CsK2InCl6 [R-3, No. 148] was studied in MS2 (remark: doubtful: it includes the strain energy of another functional's geometry), where its E_f equals -1.80 eV per atom.
BaPbF2Br2 [P4mm, No. 99] was studied in DFT-r2SCAN, where its calculated smallest direct gap equals 3.813 eV.
ZrV2S3Se3 [P3m1, No. 156] was studied in r2SCAN+D3(BJ), where its average DOS within approximately ±0.2 eV of the Fermi level equals 0.366 states/eV per atom, its DOS spin polarization near EF equals 81.98 % and its maximum site-projected spin moment equals 1.311 Bohr magnetons.
Na2In2SeTe3 [C2, No. 5] was studied in DFT-PBEsol, where its mean distance between the indium site and the 4 closest atoms equals 2.736 Å.
Within DFT-HSE06, B5N2P2As [Cm, No. 8] is found to have a CBM effective mass of 0.33 m₀.
CdHgZn2Se4 [P3m1, No. 156] was studied in DFT-r2SCAN, where its E_f equals -0.64 eV per atom.
BeMn3Se4 [Cm, No. 8] was studied in SevenNet-0+D3(BJ) (machine-learned potential) (remark: doubtful), where its E_f equals -0.42 eV per atom.
Ag2RbPS4 [I-42m, No. 121] was studied in DFT-PBEsol, where its E_f equals -0.49 eV per atom.
Within DFT-r2SCAN, BaLaSi2 [Cmcm] is found to have an average DOS within approximately ±0.2 eV of the Fermi level of 0.666 states/eV per atom.
Mg2Au3Zn3 [Amm2, No. 38] (at the lattice parameters of Mg2Ir3Zn3) was studied in DFT-r2SCAN, where its mean nearest-neighbour distance equals 2.610 Å and its mean distance between the gold site and the 12 closest atoms equals 2.743 Å.
RbIn4I5 [I4/m, No. 87] was studied in DFT-HSE06 (remark: without LO-TO splitting), where its highest-frequency Γ mode without LO–TO splitting equals 97 cm⁻¹.
Cd7S2Se3Te2 [R3m, No. 160] was studied in PET-OMAD-S (machine-learned potential) (remark: without LO-TO splitting), where its highest-frequency Γ mode without LO–TO splitting equals 279 cm⁻¹.